Calculated properties

Calculations on NaAuBr3 (C2/m) with PW91 yield a volume per atom of 32 Å3/atom.

With MACE-MPA-0 (machine-learned potential), we obtain for Mn₂CuAl (Pmmm, No. 47) a volume per atom of 13 Å3/atom.